DFT results

Compound, Symmetry, Method, Result
Ba2HfS2Se2, "I4/mmm, No. 139", SG4, "second-order elastic constant C33 105.4 GPa; second-order elastic constant C44 18.98 GPa; νH 0.279; speed of sound (longitudinal, polycrystalline) 4.144 km s⁻¹; polycrystalline transverse sound velocity 2.293 km s⁻¹; Debye temperature derived from elastic moduli 251.3 K"
BaCaLa2Au, "P4/mmm, No. 123", optB88-vdW, "second-order elastic constant C33 73.93 GPa; second-order elastic constant C44 14.32 GPa; νH 0.319; speed of sound (longitudinal, polycrystalline) 3.380 km s⁻¹; polycrystalline transverse sound velocity 1.742 km s⁻¹; Debye temperature derived from elastic moduli 169.3 K"
RbGdIn2I6, "R3, No. 146", HSE06 hybrid DFT, "second-order elastic constant C33 10.37 GPa; second-order elastic constant C44 3.83 GPa; maximum local spin moment 7.052 μ_B; νH 0.388; speed of sound (longitudinal, polycrystalline) 1.747 km s⁻¹; polycrystalline transverse sound velocity 0.746 km s⁻¹"
LaZr2Ir2, I4/mmm, DFT (PBEsol), "second-order elastic constant C33 181.1 GPa; second-order elastic constant C44 22.97 GPa; unscreened plasma energy averaged over polarisation directions 3.650 eV; bare in-plane plasma frequency ωp,ab 3.899 eV; unscreened plasma frequency along c 3.093 eV; directionally averaged resistivity–mean free path product 15.49 10⁻¹⁶ Ω m²"
ordered Hf0.5Ti0.5Al3, "P4/mmm, No. 123", DFT (PBEsol), "second-order elastic constant C33 187.8 GPa; second-order elastic constant C44 80.31 GPa; νH 0.238; speed of sound (longitudinal, polycrystalline) 6.380 km s⁻¹; polycrystalline transverse sound velocity 3.740 km s⁻¹; Debye temperature derived from elastic moduli 489.7 K"
SrLaAl2Si2, "P-3m1, No. 164", DFT (PBEsol), second-order elastic constant C33 82.65 GPa; second-order elastic constant C44 52.99 GPa; unscreened plasma energy averaged over polarisation directions 3.242 eV; unscreened plasma frequency along c 2.802 eV; directionally averaged resistivity–mean free path product 22.57 10⁻¹⁶ Ω m²; basal-plane resistivity scaling figure of merit (ρ0λ) 19.56 10⁻¹⁶ Ω m²
Ca4ZnO5, I4, HISS, "second-order elastic constant C33 191.0 GPa; second-order elastic constant C44 79.56 GPa; νH 0.247; speed of sound (longitudinal, polycrystalline) 7.474 km s⁻¹; polycrystalline transverse sound velocity 4.332 km s⁻¹; Debye temperature derived from elastic moduli 609.9 K"
BaCoCuP2, "I-4m2, No. 119", HSE06 hybrid DFT, "second-order elastic constant C33 101.4 GPa; second-order elastic constant C44 38.49 GPa; νH 0.279; speed of sound (longitudinal, polycrystalline) 4.674 km s⁻¹; polycrystalline transverse sound velocity 2.587 km s⁻¹; Debye temperature derived from elastic moduli 323.1 K"